Calculated properties

- V_N defect in the interface region of Al$_2$SiO$_5$ on GaN(0001), 3.5 Å into the GaN from interface 2, the N face, (000-1), of GaN against Al2SiO5, at a site bonded to 4 Ga, Fermi level at the VBM of GaN, against N2 molecules: HISS (remark: one site in one model; not converged with the cell's size; an unsure charge correction; not checked against measurements) formation energy (charge +3) -2.92 eV, formation energy (charge +2) -1.15 eV
- CHCHCCHCHCHCC on the (100) surface of rhodium: r²SCAN+rVV10//rev-vdW-DF2 (remark: the same calculation in rev-vdW-DF2 missed its lab check) formation energy (against CH4(g) and H2(g)) 7.45 eV